formula & system & functional & remark & binding energy of the Mo 3d5/2 photoemission line (zero at the Fermi level, calibrated using one measured line) [eV] & molybdenum 3d5/2 core-electron binding energy shift (ΔCEBE) from the same level in the substrate [eV] & Mo 3d5/2 CLS in the initial-state approximation, relative to the substrate peak [eV] & final-state (screening) contribution to the Mo 3d5/2 binding energy shift from the substrate line [eV] \\
\hline
bare (110)-oriented molybdenum surface & surface Mo atom (bonded to H and 10 Mo, and to C of the adsorbate; level with the adsorbate-free surface's top heavy atom; one of 2 alike) beside intact adsorbed MgCp2, adsorbate coverage of 0.89 per nm² & r2SCAN ΔSCF on r2SCAN+rVV10 geometries & its lab check passed, but had no case like this; partly dissociated, with a bond stretched by over 18% & 227.64 & -0.26 & -0.17 & -0.09 \\